First-principles data

Cmcm Hf3AlN(001) on R-3m RbSmSe2(10-14), fit 2
functional: r²SCAN+rVV10 with HSE06 band edges
remark: this method failed a lab check: a barrier's change between two metals on one substrate; 4f levels left out
Schottky barrier height for electrons: 0.256 eV
Schottky barrier height for holes: 2.26 eV